Calculated properties

N3S4O2F (P21/c); r2SCAN+rVV10; atomic volume: 15.7 Å3/atom
Rb2PbSnBi2 intermetallic (P3m1); r2SCAN+rVV10; minimum Sn–Bi interatomic distance: 3.01 angstrom; minimum Pb–Bi interatomic distance: 3.05 angstrom; minimum Rb–Bi interatomic distance: 3.67 angstrom
ordered SnSe0.5S1.5 (Pm); r2SCAN+rVV10; electron effective mass: 0.52 m0
RbNa2GeF8 (P2/m); HSE06; calculated smallest valence-to-conduction band separation at the same k-point: 4.39 eV